r²SCAN gives YAu4Al3 [P4/mmm] a mean atoms-in-molecules (AIM) charge on Y of 1.77 e and a mean atoms-in-molecules (AIM) charge on Au of -1.49 e. r²SCAN gives Pt2Sc2Ca [I4/mmm] a shear modulus μ of 22.6 GPa, a modulus of elasticity of 62.5 GPa, a Poisson ratio of 0.38, a density of 7.71 g/cm³, a modulus of hydrostatic compression of 89.6 GPa and a universal anisotropy index A^U of 0.47.